First-principles data

surface reaction Zn(C2H5)2(ads) + MoO2F2(ads) → Zn(C2H5)2F(ads) + MoO2F(ads) on Mo(110); rev-vdW-DF2 (remark: this method missed its lab check; a lower path, on which other bonds change too, may exist; only an estimate, as no saddle converged); energy barrier measured from the isolated adsorbed reactants 0.65 eV
the reaction Ru(Me-amd)2(CO)2* + O* → Ru(Me-amd)(CO)2* + CH3NC(CH3)(O)NCH3* on Ru(10-15), Me-amd: N,N'-dimethylacetamidinate; r2SCAN+rVV10//rev-vdW-DF2 (remark: the same calculation in rev-vdW-DF2 missed its lab check; a much lower path may exist; only an estimate, as no saddle converged; further bonds break past the saddle); energy barrier measured from the isolated adsorbed reactants 2.74 eV